| Compound | Space group | Case | Functional | Remark | Result | measured |
|---|---|---|---|---|---|---|
| ordered PbSe0.5Te0.5 | Pmm2, #25 | +1.6% axial strain in the [010] direction | HSE06 | - | V/N 33.0 Å^3/atom | - |
| MnCoPtNi | Pmmm, #47 | +0.75% equibiaxial strain in (001) | LDA | - | DOS near EF (about ±0.2 eV) 1.438 states/eV per atom; average Fermi velocity 2.378 10⁵ m/s; spin polarization around the Fermi energy -9.39 %; maximum spin magnetic moment on a single atom 3.233 Bohr magnetons | - |
| BiRhI6 | C2 | -0.75% uniaxial strain along [100] | HSE06+D3(BJ) | without LO-TO splitting | highest optical phonon frequency at Γ 215 cm⁻¹ | - |
| Cu3Ni | R-3m, #166 | - | HSE12s | - | calculated energy gap 0.00 eV | Cu0.75Ni0.25 (alloy, Fm-3m): band gap 0 eV (metallic, no gap) |